Simulation summary

Within HISS, an O vacancy near the interface of amorphous HfO2 on amorphous InGa3Zn2O8 (0.7 Å into the amorphous InGa3Zn2O8 from interface 1) (remark: one site in one model; the glass itself may hold the carrier; a nearby site is lower; a lower state of another sort isn't counted; a lower structure may be missing; the same calculation in HSE06 missed its lab check) is found to have a transition level above valence band of amorphous InGa3Zn2O8 (+2/0) of 3.67 eV. V_O near the a-Al₂O₃/a-InGa₃Zn₂O₈ interface (1.2 angstroms inside the Al₂O₃ (amorphous) from interface 1) was studied in TASK (remark: one site in one model; a metastable level in HSE06; includes a wider rearrangement of the stack; the same calculation in HSE06 missed its lab check), where its transition level above valence band of amorphous InGa3Zn2O8 (+1/0) equals 1.98 eV.